Task: estimate the MACE-MPA-0 (machine-learned potential) result for TlSe-type InGaSe2 [I4/mcm] (started as I4/mcm).
Answer: energy of formation -0.51 eV per atom

Task: estimate the AM05 result for CoCu3Al6 [P3m1, trigonal].
Answer: volume 14.1 Å³ per atom

Q: What does DFT (PBEsol) give for Ca3CdO4 [Pmmm, orthorhombic]?
A: The median energy of the optical transitions is 7.836 eV.

Q: What does PET-OMAD-S (machine-learned potential) give for Mg2HgBN3 [I4/mmm, tetragonal]?
A: The volume is 12.0 Å³ per atom.

Task: estimate the BEEF-vdW result for InBPSb [P3m1].
Answer: elastic Debye temperature 341.6 K

Q: What does HSE06 hybrid DFT give for NbMo2CrN2 [P4mm, tetragonal] (remark: doubtful)?
A: The net moment is 0.29 μB per atom.

Task: estimate the r2SCAN meta-GGA result for HgZn4Te5 [R3m, rhombohedral] (uniaxial [0001] strain of +1%).
Answer: computed band gap 0.80 eV

Task: estimate the PET-OMat-S (machine-learned potential) result for LaAu2AgGa2 [P-3m1].
Answer: energy of formation -0.54 eV per atom

Task: estimate the DFT (PBEsol) result for Sn6Si3C [I-4m2, tetragonal].
Answer: energy of formation 0.39 eV per atom

Q: What does HSE06 hybrid DFT give for Ga7P3As3Sb [Imm2, orthorhombic]?
A: The computed smallest direct gap is 1.376 eV.

Q: What does MACE-MPA-0+D3(BJ) (machine-learned potential) give for Na3VTe4 [R3m, rhombohedral]?
A: The shear modulus (Hill average) is 2.73 GPa, the Young's modulus (Hill average) is 7.85 GPa, the elastic constant C11 is 24.54 GPa, the elastic constant C12 is 18.81 GPa, the elastic constant C13 is 19.87 GPa and the elastic constant C33 is 23.44 GPa.

Task: estimate the DFT (PBEsol) result for FeCo2Pt5 [Imma].
Answer: density of states within about 0.4 eV of the Fermi level 1.084 states/eV per atom, spin polarisation near the Fermi level -41.66 %, largest spin moment on one atom 3.072 μB and energy relative to the Cmmm order -12.88 meV/atom

Q: What does CHGNet 0.3.0 (machine-learned potential) give for Ti3MoRu3Co [P4mm, tetragonal] ((100) biaxial strain, ε = +2%)?
A: The energy relative to the unstrained cell is 3.779 meV/atom and the mean in-plane stress, positive in tension is 2.113 GPa.

Task: estimate the TPSS result for PbZn5S4Se2 [P3m1] (remark: doubtful: it includes the strain energy of another functional's geometry).
Answer: energy of formation -0.65 eV per atom

When SiSe2 (phase not stated) is measured, the band gap is 2.4 eV.
Task: estimate the LC-ωPBE result for SiSe2 [C2].
Answer: computed band gap 8.09 eV

Task: estimate the PBEsol+DMFT result for Ti6Al2O [Fm-3m] (on the lattice of Ti6In2O).
Answer: largest lasting moment of a d shell in the paramagnet 0.147 μB and largest instantaneous moment of a d shell 1.652 μB

Q: What does AM05 give for IrAlO4 [I41md]?
A: The density of states within about 0.4 eV of the Fermi level is 0.342 states/eV per atom.

Task: estimate the DFT-LDA result for NaAlTe2 [P-3m1, trigonal].
Answer: energy of formation -0.63 eV per atom

Q: What does SevenNet-l3i5 (machine-learned potential) give for ScCu7O12 [Im-3, cubic]?
A: The volume is 9.6 Å³ per atom.

Q: What does r2SCAN-L give for YbFe2Ge2 [I4/mmm, tetragonal] (nonmagnetic calculation)?
A: The volume is 15.9 Å³ per atom.

Q: What does Stillinger-Weber (force field) give for zinc telluride (ZnTe) [F-43m, cubic] (shear strain of +1.2% between the [110] and [001] directions)?
A: The energy relative to the unstrained cell is 0.291 meV/atom and the shear stress is 0.254 GPa.

Q: What does r2SCAN meta-GGA give for germanium disulphide (GeS2) [P4_2/nmc, tetragonal] (under 1 GPa pressure)?
A: The hole mass (harmonic mean over directions) is 1.093 m_e.

Q: What does DFT (PBEsol) give for Sc5Co4Sb [P4/mmm, tetragonal]?
A: The energy of formation is -0.40 eV per atom.

Task: estimate the PET-OMAD-S (machine-learned potential) result for HfTiCSi [Pm, monoclinic] (under biaxial strain of +3% in the (100) plane, other dimensions fixed).
Answer: energy relative to the unstrained cell 27.45 meV/atom and mean in-plane stress, positive in tension 9.762 GPa